crystal & symmetry & case & functional & result \\
\hline
Ir5Ni & Cmmm & on the lattice of Co5Ni & PBEsol & nearest-neighbor distance averaged over all atoms 2.424 angstrom; mean bond length between the Ir site and its 12 nearest neighbours 2.449 angstrom \\
Pd$_3$Zn$_8$ & C2/m & - & PET-OMat-S (machine-learned potential) & lowest zone-centre optic mode frequency (negative when imaginary) 62.18 cm⁻¹ \\
orthorhombic Al1 O3 Ti1 & Pnma, #62 & (001) in-plane biaxial strain of +1.5% & PBEsol & magnetic moment 0.2 μB per atom \\
CrPt$_5$P & P4/mmm & ferromagnetic order & r²SCAN & formation energy -0.4 eV/atom \\